DFT results

Within r2SCAN+rVV10 shifted to the HSE06 gap, orthorhombic BaZnS2 (space group Pnma) is found to have an a-axis refractive index at 589 nm of 2.35, a refractive index at 589 nm for light polarized along b of 2.41 and a real part of the refractive index for E ∥ c at 589 nm of 2.39. monoclinic K2GaAs2 (space group P21/c) was studied in r2SCAN+rVV10 shifted to the HSE06 gap, where its refractive index at 589 nm nearly normal to the ab plane equals 2.30, its index of refraction at 10° to the a-axis for a wavelength of 589 nm equals 3.08 and its refractive index at 589 nm for light polarized along b equals 3.54. Within r2SCAN shifted to the HSE06 gap, monoclinic Sr2Fe2As2N (space group C2/m) is found to have a n(589 nm) at 4° from c of 3.27, a refractive index at 589 nm for light polarized along b of 3.91 and a refractive index at 589 nm nearly normal to the bc plane of 4.48. rhombohedral CoFe2(PO4)3 (space group R-3c) was studied in r2SCAN+U shifted to the HSE06 gap, where its n_⊥c (λ = 589 nm) equals 2.40 and its real part of the refractive index for E ∥ c at 589 nm equals 2.49. Within r2SCAN+rVV10 shifted to the HSE06 gap, triclinic C5H9CuNO5 (space group P-1) is found to have a refractive index at 589 nm in a direction 17° from the b axis of 1.56, an index of refraction at 33° to the a-axis for a wavelength of 589 nm of 1.60 and a n(589 nm) at 44° from c of 1.73. Within r2SCAN+rVV10 shifted to the HSE06 gap, tetragonal Sr8Sb4OF2 (space group I4/mmm) is found to have a n_⊥c (λ = 589 nm) of 3.07 and a real part of the refractive index for E ∥ c at 589 nm of 2.98. Within r2SCAN shifted to the HSE06 gap, Li3CmS3 (space group R-3) is found to have a n_⊥c (λ = 589 nm) of 2.22 and a real part of the refractive index for E ∥ c at 589 nm of 2.23. Within r2SCAN shifted to the HSE06 gap, alpha-silver orthovanadate is found to have an a-axis refractive index at 589 nm of 2.46, a refractive index at 589 nm for light polarized along b of 2.50 and a refractive index along c* at a wavelength of 589 nm of 2.60. Within r2SCAN+U+rVV10 shifted to the HSE06 gap, tetragonal Tl2WOF5 (space group I4mm) is found to have a n_⊥c (λ = 589 nm) of 1.85 and a real part of the refractive index for E ∥ c at 589 nm of 1.96. trigonal Tl6O2Se (space group P31m) was studied in r2SCAN+rVV10 shifted to the HSE06 gap, where its n_⊥c (λ = 589 nm) equals 4.30 and its real part of the refractive index for E ∥ c at 589 nm equals 3.70. Rb2Si4O9 (space group P63/m) was studied in r2SCAN shifted to the HSE06 gap, where its n_⊥c (λ = 589 nm) equals 1.63 and its real part of the refractive index for E ∥ c at 589 nm equals 1.65. Within r2SCAN shifted to the HSE06 gap+SOC, trigonal Tl3Bi(AsO4)2 (space group P-3m1) is found to have a n_⊥c (λ = 589 nm) of 2.22 and a real part of the refractive index for E ∥ c at 589 nm of 2.29.